DFT results

Fe2Co3Ga in #164, (10-10) facet, 3.4 Å slab; r²SCAN+rVV10; E_vac − E_F 4.35 eV
Fe2Al in #141, (001) facet, 16.7 Å slab; GAM; E_vac − E_F 4.37 eV
Sc3Zr in P-6m2, (11-20) surface, 9.8 Å film; TM; E_vac − E_F 3.22 eV
FeGaGe in #70, (010) facet, 6.4 Å slab; DFT-PBEsol; E_vac − E_F 4.34 eV
Mg5Rh4Pt in #123, (110) facet, 6.6 Å slab; DFT-r2SCAN; E_vac − E_F 4.40 eV
Ti2TaGe6 in #21, (001) facet, 13.5 Å slab; rev-vdW-DF2; E_vac − E_F 4.08 eV
LaPt2Ga in #194, (10-10) facet, 15.2 Å slab; DFT-r2SCAN; E_vac − E_F 3.62 eV
CaLaZnIn, thin film exposing the (110) face, thickness ≈ 8 Å, Ba substituted for the outermost Ca; DFT-HSE06; E_vac − E_F 2.71 eV